Calculated properties

As at the Σ7 (21-30)[0001] symmetric tilt grain boundary in hcp Ru, one solute atom per 0.61 nm²; r2SCAN meta-GGA (remark: this method missed its lab check); min E_seg vs. substitutional solute in bulk Ru (E_seg < 0: segregation favored): -1.64 eV